First-principles data

C₂₉H₂₃OP (#9)
functional: rVV10
wavenumber of the lowest-lying optical phonon at the Brillouin zone centre (negative if imaginary): 28.45 cm-1

Mg2BeCd3Te6 (P3m1), -0.5% biaxial strain in the (0001) plane
functional: r2SCANh
computed bandgap: 2.13 eV

Mg₄Pt₂SrY (#38)
functional: HSE06
heat of formation: -0.70 eV per atom

GeO₄Ti (#82), +1.5% biaxial strain in the (001) plane
functional: BEEF-vdW
remark: doubtful
CBM effective mass: 3.64 m₀

Ga₃SSe₂ (#156), at 3 GPa
functional: r2SCAN+D3(BJ)
compression modulus: 56 GPa

LiCaLuF6 (P3), +0.8% uniaxial strain along [1-100]
functional: r2SCAN
remark: doubtful: the differences between the cells may be largely numerical noise or rounding
CBM effective mass: 0.58 m₀

HfRb₄Se₄ (#121)
functional: HSE06
average volume per atom: 51.1 Å³/atom

Fe₄Ni₃ (#139)
functional: PBEsol
magnetic moment: 1.76 Bohr magnetons per atom

CoIMgP (#25)
functional: PBEsol
remark: doubtful: it relaxed to a cell whose proportions differ from the given one's by over 8%
heat of formation: -0.17 eV per atom

CdHg₂Te₄Zn (#82), +0.8% biaxial strain in the (001) plane
functional: Stillinger-Weber (force field)
average volume per atom: 32.6 Å³/atom

BiGd₄N₄Sb (#123)
functional: r2SCAN
average volume per atom: 21.7 Å³/atom

AuIn2 (Fm-3m), +1.8% shear strain between [001] and [110]
functional: HSE06
total energy per atom referenced to zero strain: 0.335 meV atom⁻¹
tangential stress: 0.249 GPa